{"compound": "CuMg2Zn2", "space_group": "Cmc21, orthorhombic", "method": "r2SCAN", "NN Cu–Zn separation [angstrom]": 2.52, "NN Mg–Cu separation [angstrom]": 2.64}
{"compound": "MgZn4", "space_group": "Cmcm, orthorhombic", "method": "r2SCAN", "C11 [GPa]": 145, "C12 [GPa]": 41.1, "C13 [GPa]": 44.3, "C22 [GPa]": 154, "C23 [GPa]": 51.9, "C33 [GPa]": 86.9}
{"compound": "Ca2Pd3CuSi4", "space_group": "P-4m2", "method": "r2SCAN", "L* (CIELAB colour)": 85, "CIE 1976 a* coordinate": -1, "CIE b*": 12, "C*": 12}
{"compound": "AlCo4La", "space_group": "Cmmm, orthorhombic", "method": "r2SCAN", "maximum integrated spin magnetization within an atomic sphere [μB]": 1.84, "energy of the most stable non-altermagnetic spin configuration with respect to the most stable altermagnetic one [meV per magnetic atom]": -209}
{"compound": "La2YCu2", "space_group": "P4/mbm", "method": "r2SCAN", "bulk resistivity times mean free path along the axis where the product is largest [×10⁻¹⁶ Ω m²]": 18.7}
{"compound": "TaNb2Mo3", "space_group": "P4/mmm", "method": "r2SCAN", "ε_2^inter(0.5 eV)": 52, "ε_2^inter(0.75 eV)": 33, "ε_2^inter(1 eV)": 28, "ε_2^inter(1.25 eV)": 29, "ε_2^inter(1.5 eV)": 25, "ε_2^inter(2 eV)": 18}
{"compound": "La3Rh2Si4Zn2", "space_group": "Immm, orthorhombic", "method": "r2SCAN", "bulk resistivity times mean free path along the axis where the product is largest [×10⁻¹⁶ Ω m²]": 24.3}
{"compound": "CuMn2Rh9", "space_group": "P4/mmm, tetragonal", "method": "r2SCAN", "mean Bader charge on manganese atoms [e]": 0.92, "mean Bader charge on rhodium atoms [e]": -0.23, "mean Bader charge on copper atoms [e]": 0.27}
{"compound": "MgGeWO6", "space_group": "P-31c", "method": "r2SCAN", "energy above the convex hull [meV atom⁻¹]": 127, "crystal binding energy relative to isolated atoms [eV atom⁻¹]": 5.65, "density [g cm⁻³]": 6.47, "E_form (SOC) [eV atom⁻¹]": -2.243}
{"compound": "BaIn2Mg", "space_group": "R-3m, rhombohedral", "method": "r2SCAN", "C11 [GPa]": 67.8, "C12 [GPa]": 19.0, "C13 [GPa]": 19.7, "C33 [GPa]": 45.5, "C44 [GPa]": 23.5, "C14 [GPa]": 8.7}
{"compound": "Br5KLiSc", "space_group": "C2/c, monoclinic", "method": "r2SCAN + spin-orbit coupling", "spin-splitting energy ΔE (VB) [meV]": 0.00, "valence-band spin-splitting coefficient α [eV Å]": 0.00, "conduction-band spin splitting Δ_c [meV]": 0.00, "SOC-induced spin-splitting parameter α (conduction band) [eV Å]": 0.00}
{"compound": "Fr2TlAs", "space_group": "Amm2", "method": "r2SCAN+rVV10 shifted to the HSE06 gap", "n_∞": 3.36, "ε_∞": 11.3, "n(589 nm)": 2.81, "birefringence in the long-wavelength limit": 0.830, "birefringence Δn at 589 nm": 0.515, "photon energy at which the direct absorption coefficient reaches 1 μm⁻¹ [eV]": 0.51}
{"compound": "Sr2CeHfAs4", "space_group": "P2/m", "method": "r2SCAN+rVV10", "effective hole mass along a direction 9° from the a axis [m_0]": 0.54, "m_h* along b [m_0]": 0.61, "hole eff. mass (9° from ab-plane normal) [m_0]": 1.2}
{"compound": "As2CaCo4", "space_group": "P42/mnm, tetragonal", "method": "r2SCAN", "V_zz(Ca) [×10²¹ V/m²]": -1.08, "η_Q(Ca)": 0.34, "absolute value of eQV_zz/h at the calcium nucleus [MHz]": 1.07, "maximum calcium nuclear quadrupole resonance (NQR) frequency [MHz]": 0.226, "V_zz(Co) [×10²¹ V/m²]": 2.80, "η_Q(Co)": 0.21}
{"compound": "K3La3Se8U", "space_group": "R-3m, rhombohedral", "method": "r2SCAN+rVV10", "K 3p orbital occupancy per atom": 6.0, "band center ε_3p − E_VBM of occupied K states [eV]": -13.73, "La 5d orbital occupancy per atom": 1.7, "La 4f orbital occupancy per atom": 0.2, "band center ε_4f − E_VBM of occupied La states [eV]": -1.59, "U 6d orbital occupancy per atom": 2.3}
{"compound": "PbAsF5", "space_group": "P1", "method": "r2SCAN", "energy offset between the first and second valence bands [eV]": 0.45}